According to rev-vdW-DF2, Ta(N(CH3)2)2(NH) adsorbed on N-terminated ε-TaN(10-11) has a shortest interfacial Ta–N bond, adsorbate Ta to surface N of 2.14 angstrom, a d_min(Ta_ads-Ta_surf) of 2.77 angstrom, a shortest interfacial N–Ta bond, adsorbate N to surface Ta of 2.17 angstrom, a longest Ta-N bond length in the adsorbate of 2.18 angstrom and a longest C-N bond length in the adsorbate of 1.48 angstrom.